Calculations on Au substituting for Sn in Ruddlesden-Popper Ba2SnO4 (I4/mmm) (1 in 5) with optB86b-vdW yield a net spin magnetization integrated over the cell of 1 Bohr magnetons and a largest atomic spin magnetic moment of 0.369 Bohr magnetons.